{"formula": "La2RuInC", "sg": "P4/mmm, tetragonal", "xc": "DFT (r2SCAN)", "N_5d(EF) of La in states/(eV·La atom)": 0.39, "N_4f(EF) of La in states/(eV·La atom)": 0.087, "N_4d(EF) of Ru in states/(eV·Ru atom)": 0.63, "N_5s(EF) of In in states/(eV·In atom)": 0.054, "N_5p(EF) of In in states/(eV·In atom)": 0.49, "N_2p(EF) of C in states/(eV·C atom)": 0.17}
{"formula": "Y6WTe2", "sg": "P-62m", "xc": "r²SCAN+rVV10", "N_4d(EF) of Y in states/(eV·Y atom)": 0.93, "N_5d(EF) of W in states/(eV·W atom)": 0.75, "N_5s(EF) of Te in states/(eV·Te atom)": 0.011, "N_5p(EF) of Te in states/(eV·Te atom)": 0.088}
{"formula": "Ag5AuTe6", "sg": "P-1, triclinic", "xc": "r²SCAN+rVV10", "N_4d(EF) of Ag in states/(eV·Ag atom)": 0.11, "N_5d(EF) of Au in states/(eV·Au atom)": 0.089, "N_5s(EF) of Te in states/(eV·Te atom)": 0.012, "N_5p(EF) of Te in states/(eV·Te atom)": 0.50}
{"formula": "SrLaCu10", "sg": "Pmmm, orthorhombic", "xc": "DFT (r2SCAN)", "N_4d(EF) of Sr in states/(eV·Sr atom)": 0.53, "N_5d(EF) of La in states/(eV·La atom)": 1.16, "N_4f(EF) of La in states/(eV·La atom)": 0.086, "N_3d(EF) of Cu in states/(eV·Cu atom)": 0.12}
{"formula": "MoCoGa", "sg": "I4mm, tetragonal", "xc": "DFT (r2SCAN)", "N_4d(EF) of Mo in states/(eV·Mo atom)": 0.64, "N_3d(EF) of Co in states/(eV·Co atom)": 0.47, "N_4s(EF) of Ga in states/(eV·Ga atom)": 0.020, "N_4p(EF) of Ga in states/(eV·Ga atom)": 0.14}
{"formula": "CaSc5Ga6", "sg": "C2/m", "xc": "DFT (r2SCAN)", "N_3d(EF) of Ca in states/(eV·Ca atom)": 0.24, "N_3d(EF) of Sc in states/(eV·Sc atom)": 0.78, "N_4s(EF) of Ga in states/(eV·Ga atom)": 0.039, "N_4p(EF) of Ga in states/(eV·Ga atom)": 0.21}
{"formula": "La3ZnSn3", "sg": "C2/m", "xc": "DFT (r2SCAN)", "N_5d(EF) of La in states/(eV·La atom)": 0.93, "N_4f(EF) of La in states/(eV·La atom)": 0.074, "N_3d(EF) of Zn in states/(eV·Zn atom)": 0.011, "N_5s(EF) of Sn in states/(eV·Sn atom)": 0.016, "N_5p(EF) of Sn in states/(eV·Sn atom)": 0.30}
{"formula": "Sc2NiPt3Si4", "sg": "P-4m2, tetragonal", "xc": "DFT (r2SCAN)", "N_3d(EF) of Sc in states/(eV·Sc atom)": 0.89, "N_3d(EF) of Ni in states/(eV·Ni atom)": 0.44, "N_5d(EF) of Pt in states/(eV·Pt atom)": 0.20, "N_3p(EF) of Si in states/(eV·Si atom)": 0.29}
{"formula": "Ca2Rh3PdSn4", "sg": "P-4m2, tetragonal", "xc": "DFT (r2SCAN)", "N_3d(EF) of Ca in states/(eV·Ca atom)": 0.46, "N_4d(EF) of Rh in states/(eV·Rh atom)": 0.77, "N_4d(EF) of Pd in states/(eV·Pd atom)": 0.40, "N_5s(EF) of Sn in states/(eV·Sn atom)": 0.062, "N_5p(EF) of Sn in states/(eV·Sn atom)": 0.57}
{"formula": "CsCuScTe3", "sg": "P2_1/m, monoclinic", "xc": "r²SCAN+rVV10", "N_3d(EF) of Cu in states/(eV·Cu atom)": 0.37, "N_3d(EF) of Sc in states/(eV·Sc atom)": 0.18, "N_5s(EF) of Te in states/(eV·Te atom)": 0.006, "N_5p(EF) of Te in states/(eV·Te atom)": 0.49}
{"formula": "Sr2NiIr3Ge4", "sg": "P-4m2, tetragonal", "xc": "DFT (r2SCAN)", "N_4d(EF) of Sr in states/(eV·Sr atom)": 0.42, "N_3d(EF) of Ni in states/(eV·Ni atom)": 0.72, "N_5d(EF) of Ir in states/(eV·Ir atom)": 0.60, "N_4s(EF) of Ge in states/(eV·Ge atom)": 0.047, "N_4p(EF) of Ge in states/(eV·Ge atom)": 0.41}
{"formula": "Ba5IrSb2", "sg": "Pnma, orthorhombic", "xc": "r²SCAN+rVV10", "N_5d(EF) of Ba in states/(eV·Ba atom)": 0.21, "N_5d(EF) of Ir in states/(eV·Ir atom)": 0.069, "N_5s(EF) of Sb in states/(eV·Sb atom)": 0.001, "N_5p(EF) of Sb in states/(eV·Sb atom)": 0.037}